Task: estimate the r2SCAN+rVV10 result for hexagonal Na2LiAuTe2 [P-6m2].
Answer: D_calc 5.53 g cm⁻³, energy relative to competing phases 40 meV per atom, cohesion energy 2.95 eV atom⁻¹ and electronic DOS g(EF) 0.01 per eV per atom

Q: What does r2SCAN give for Ni12P5 [I4/m]?
A: The total magnetic moment per atom is 0.0 Bohr magnetons per atom.

Task: estimate the r2SCAN result for cubic Na2LiSbSe3 [P2_13].
Answer: total magnetic moment per atom 0.0 Bohr magnetons per atom

Task: estimate the r2SCAN result for hexagonal SrPa2Pt3P3 [P-6m2].
Answer: total magnetic moment per atom 0.0 Bohr magnetons per atom

Task: estimate the r2SCAN result for ScNiGe [Pnma].
Answer: hyperbolic bandwidth 0.00 eV, C* 3, lightness in CIE L*a*b* colour space 73, redness (a*) 2, CIE b* 2 and smallest eigenvalue of the plasma frequency tensor 2.84 eV

Task: estimate the HSE06 result for rhombohedral Ca3Zr2Ta2O12 [R3].
Answer: enthalpy of formation -3.3 eV atom⁻¹

Task: estimate the HSE06 result for orthorhombic YScS3 [Pnma].
Answer: V/N 21 Å³/atom

Q: What does DD-r2SCANH with spin-orbit coupling give for monoclinic Cs2ThO3 [C2/m]?
A: The calculated band gap is 5.4 eV.

Task: estimate the r2SCAN result for orthorhombic BaAu2TiS4 [I222].
Answer: D_calc 5.82 g cm⁻³, energy relative to competing phases 48 meV per atom and cohesion energy 4.39 eV atom⁻¹

Q: What does r2SCAN give for monoclinic SrAcPt2P2 [P2_1]?
A: The rms Fermi velocity is 3.20 10⁵ m/s.

Q: What does the Bethe-Salpeter equation (on r2SCAN's bands, from G0W0's gap) give for orthorhombic Li2SiB2O6 [Fdd2] (gap: G0W0)?
A: The calculated optical gap (first bright exciton, based on the G₀W₀ band gap) is 9.14 eV.

Q: What does PBEsol give for hexagonal CaNi2Al3 [P6/mmm]?
A: The total magnetic moment per atom is 0.0 Bohr magnetons per atom.

Q: What does HSE06 give for α-MnTe [P6_3/mmc]?
A: The D_calc is 6.05 g cm⁻³.
In experiments on it, the density is 6.14 g/cm³ (α, NiAs type, from older lattice constants, X-ray lattice constants).

Task: estimate the HSE06 result for hexagonal NaMgBi [P6_3mc].
Answer: calculated smallest valence-to-conduction band separation at the same k-point 0.44 eV

Q: What does r2SCAN give for RaSrHf2O6 [Cmmm]?
A: The electronic dielectric constant is 4.25, the wavenumber of the lowest optical phonon at the Γ point is 44 1/cm, the ω_max(Γ) with LO–TO splitting is 820 1/cm and the average polar-mode frequency ⟨ω⟩ is 134 1/cm.

Task: estimate the r2SCAN result for LiTlTe [F-43m].
Answer: electronic dielectric constant 13.80

Q: What does r2SCAN give for tetragonal Lu2Hf2TaAg3 [P4/nmm]?
A: The energy relative to competing phases is 70 meV per atom, the cohesion energy is 4.87 eV atom⁻¹ and the electronic DOS g(EF) is 0.83 per eV per atom.

Q: What does r2SCAN give for MgGa2SiN4 [Pmn21]?
A: The electron effective mass is 0.28 m₀.

Task: estimate the r2SCAN result for Hg2Pb [Cmmm].
Answer: total magnetic moment per atom 0.0 Bohr magnetons per atom

Task: estimate the r2SCAN+rVV10 result for rhombohedral LuOI [R-3m].
Answer: enthalpy of formation -2.9 eV atom⁻¹

Task: estimate the r2SCAN+rVV10 result for epsilon-TiO.
Answer: current spin polarisation (positive for majority spin) 0.0 %, rms Fermi velocity 4.08 10⁵ m/s, minimum directional plasma frequency 1.91 eV, resistivity–mean free path product 54.3 10⁻¹⁶ Ω m², ρ × λ (best axis) 53.1 10⁻¹⁶ Ω m² and ρλ along the worst axis 56.9 10⁻¹⁶ Ω m²

Q: What does r2SCAN give for TaOs2Zn [Fm-3m]?
A: The enthalpy of formation is -0.2 eV atom⁻¹.

Q: What does PBE give for hexagonal Li2Zn3Si [P6_3/mmc]?
A: The D_calc is 4.23 g cm⁻³, the energy relative to competing phases is 44 meV per atom, the cohesion energy is 2.01 eV atom⁻¹ and the electronic DOS g(EF) is 0.22 per eV per atom.

Q: What does r2SCAN give for YSbSiO6 [P312]?
A: The enthalpy of formation is -2.7 eV atom⁻¹.